When Hf on Al's site next to O on N's site in wurtzite AlN (P63mc) (charge -1, spin 1/2, about Cs symmetry, nucleus: N with 4 Al at 1.88 to 1.92 Å, 3.53 Å from the atom with the most spin, mean of 2 alike) is calculated with DD-PBE0 on HSE06 geometries, the isotropic hyperfine parameter A$_{iso}$ of ¹⁴N is 14.4 MHz, the dipolar hyperfine coupling T of ¹⁴N (A∥ = A$_{iso}$ + 2T) is 1.05 MHz, the e²Qq/h (¹⁴N) is 0.21 MHz and the local spin population from Voronoi analysis is 0.036 electrons.